Simulation summary

Compound, Space group, System, measured, Theory, Remark, Result
tin sesquioxide, R-3, -, -, "the RPA on parting layers (on PBEsol's orbitals, with r2SCAN+rVV10's spacing and relaxation)", -, ACFDT-RPA exfoliation energy E_exf 10.8 meV/Å²
Ga₅AgRh₆, Cmmm, -, -, r²SCAN, -, compression modulus 205 GPa
MnCuO₃, P-1, "neutral vacancy on the O sublattice, at the O-rich extreme", -, r²SCAN, -, energy of formation 2.75 eV
GaSr₂O₄, I4/mmm, -, -, r²SCAN, -, ρ 5.38 g/cm3; E_hull (compound itself excluded from the hull) 97 meV per atom; crystal binding energy relative to isolated atoms 4.99 eV per atom; total DOS at the Fermi energy 0.44 per eV per atom
BiGa₂P, I-42d, -, -, HSE06+D3, -, calculated band gap 0.80 eV
In5As3Se3, Cm, -, -, r2SCAN+rVV10, -, elastic shear modulus 20 GPa; Young's modulus E 52 GPa
W₇Cu₄Bi₄TeO₃₂, P1, -, -, HSE06, -, formation energy per atom -1.62 eV per atom
InRbTe₂(110), I4/mcm, -, -, r2SCAN+rVV10, -, surface energy γ 0.30 J/m²
WY₃O₇, C222₁, -, -, HSE06, -, calculated direct gap E_g^dir 1.38 eV
Gd₂SrO₄, Pnma, -, -, HSE06, -, calculated direct gap E_g^dir 5.07 eV
Mo₆HfFe₂Tl₂O₂₄, P-1, -, -, r2SCAN+U, -, elastic shear modulus 16 GPa; Young's modulus E 38 GPa
dicobalt boride, I4/mcm, -, density 8100 kg/m³, r²SCAN, -, ρ 8.29 g/cm3; E_hull (compound itself excluded from the hull) 8 meV per atom; crystal binding energy relative to isolated atoms 5.37 eV per atom; total DOS at the Fermi energy 0.40 per eV per atom
CuSc₂Si, P2₁/m, -, -, r²SCAN, -, net spin moment 0.20 μB per atom
Ni₃Fe₁₃(100), Amm2, -, -, r²SCAN, -, surface energy γ 2.53 J/m²
Zn₇Tl₂₄GeCl₄₀(101), I-4m2, -, -, r²SCAN, perhaps lowered by a distortion, surface energy γ 0.13 J/m²
Al₉Ni₂Y₃(011), Immm, treated as non-magnetic, -, r²SCAN, -, surface energy γ 1.44 J/m²
211 MAX phase AlHf₂C, -, -, -, r²SCAN, -, cell volume per atom 16.5 Å³ per atom
tristrontium aluminate, I4/mmm, -, -, "a calculation of effective masses (r2SCAN on HSE06's structure, without spin-orbit coupling)", -, absolute CBM offset between spin channels 0.00 eV; energy separation to the next conduction band at the CBM 1.74 eV; minimum VB1–VB2 splitting over states near the VBM 0.07 eV; hole effective mass in the lightest direction 0.76 m_e; depth of the highest opposite-spin valence state below the valence band maximum 0.00 eV; separation ΔE between the top valence band and the next lower band at the hole band edge 0.11 eV
NbO(AsO4), P4/n, -, -, HSE06, -, calculated direct gap E_g^dir 5.07 eV
KNaLaTaO5, P4/nmm, -, -, HSE06, -, calculated direct gap E_g^dir 5.21 eV; calculated energy gap including spin-orbit interaction 5.15 eV
pyrochlore lanthanum hafnium oxide(111), Fd-3m, -, -, r²SCAN, -, surface energy γ 1.20 J/m²
Ga₂MnTi(111), P4/mmm, -, -, r²SCAN, -, vacuum work function 4.25 eV
HfSc₅N₄, C2/m, -, -, r²SCAN, -, γ (most stable face and termination) 1.21 J/m²; electron work function for the energetically most favorable surface orientation and termination 2.59 eV
Sc₅Te₃, P6₃/mcm, -, -, r²SCAN, -, largest site-resolved magnetic moment 0.20 μ_B; magnetization 0.00 T; spin polarization ratio at the Fermi energy (absolute value) 0.00 %; energy of the lowest non-ferromagnetic order relative to the ferromagnetic state -7 meV per magnetic atom